Computed values

YLuO₃ (R3c, #161) / PBE (remark: doubtful: it includes the strain energy of another functional's geometry) / energy of mixing from Y2O3 and Lu2O3 in the R-3c structure -2.583 meV/atom